Computed values

Calculations on the Al(CH3)3 adsorbate on the Mo(110) slab with a pre-existing adlayer of 2.3 Cp rings/nm² (slab cell with a surface area of 1.75 nm²) with rev-vdW-DF2 (remark: an adsorbed state may be short-lived; it may split as it lands) yield a nearest surface Mo distance from adsorbate Al of 2.78 Å, a nearest surface Mo distance from adsorbate C of 2.42 Å, a nearest surface Mo distance from adsorbate H of 2.15 Å and a maximum Al–C bond distance in the adsorbate of 2.10 Å.